DFT results

scalar-relativistic r2SCAN run on Cd–Cd pair (neutral atoms, isolated), lowest state found, V(r)/(Z_1Z_2e²/4πε_0r) (remark: not checked against measurements) finished: interatomic screening function at 1.4 Å separation = 0.00212, interatomic screening function at 1.5 Å separation = 0.00150, interatomic screening function at 1.6 Å separation = 0.00106, interatomic screening function at 1.8 Å separation = 0.000527, interatomic screening function at 2 Å separation = 0.000261, interatomic screening function at 2.2 Å separation = 0.000126
scalar-relativistic r2SCAN run on an isolated pair of neutral Ga and Os atoms, lowest electronic state found, the interaction energy over the bare nuclei's repulsion (remark: not checked against measurements; lacks spin-orbit coupling, which matters here) finished: interatomic screening function at 1 Å separation = 0.00508, interatomic screening function at 1.1 Å separation = 0.00349, interatomic screening function at 1.2 Å separation = 0.00240, interatomic screening function at 1.3 Å separation = 0.00165, interatomic screening function at 1.4 Å separation = 0.00111, interatomic screening function at 1.5 Å separation = 0.000714
scalar-relativistic r2SCAN run on neutral Br atom interacting with a neutral Pd atom in vacuum, lowest state found, V(r)/(Z_1Z_2e²/4πε_0r) (remark: not checked against measurements) finished: interatomic screening function at 2.2 Å separation = -0.000261
scalar-relativistic r2SCAN run on neutral K atom interacting with a neutral Hf atom in vacuum, lowest state found, V(r)/(Z_1Z_2e²/4πε_0r) (remark: not checked against measurements; lacks spin-orbit coupling, which matters here) finished: interatomic screening function at 2.8 Å separation = -1.81e-05, interatomic screening function at 3 Å separation = -4.03e-05
scalar-relativistic r2SCAN run on an isolated pair of neutral Li and In atoms, lowest electronic state found, the interaction energy over the bare nuclei's repulsion (remark: not checked against measurements) finished: interatomic screening function at 0.35 Å separation = 0.143, interatomic screening function at 0.4 Å separation = 0.115, interatomic screening function at 0.45 Å separation = 0.0944, interatomic screening function at 0.5 Å separation = 0.0787, interatomic screening function at 0.6 Å separation = 0.0568, interatomic screening function at 0.7 Å separation = 0.0415
scalar-relativistic r2SCAN run on neutral Mn atom interacting with a neutral Bi atom in vacuum, lowest state found, V(r)/(Z_1Z_2e²/4πε_0r) (remark: not checked against measurements; lacks spin-orbit coupling, which matters here) finished: interatomic screening function at 1 Å separation = 0.00666, interatomic screening function at 1.1 Å separation = 0.00484, interatomic screening function at 1.2 Å separation = 0.00349, interatomic screening function at 1.3 Å separation = 0.00251, interatomic screening function at 1.4 Å separation = 0.00179, interatomic screening function at 1.5 Å separation = 0.00125
scalar-relativistic r2SCAN run on neutral F atom interacting with a neutral Cs atom in vacuum, lowest state found, V(r)/(Z_1Z_2e²/4πε_0r) (remark: not checked against measurements) finished: interatomic screening function at 0.5 Å separation = 0.0672, interatomic screening function at 0.6 Å separation = 0.0465, interatomic screening function at 0.7 Å separation = 0.0335, interatomic screening function at 0.8 Å separation = 0.0238, interatomic screening function at 0.9 Å separation = 0.0163, interatomic screening function at 1 Å separation = 0.0108
scalar-relativistic r2SCAN run on neutral Te atom interacting with a neutral Tl atom in vacuum, lowest state found, V(r)/(Z_1Z_2e²/4πε_0r) (remark: not checked against measurements) finished: interatomic screening function at 0.4 Å separation = 0.0594, interatomic screening function at 0.45 Å separation = 0.0469, interatomic screening function at 0.5 Å separation = 0.0379, interatomic screening function at 0.6 Å separation = 0.0256, interatomic screening function at 0.7 Å separation = 0.0174, interatomic screening function at 0.8 Å separation = 0.0120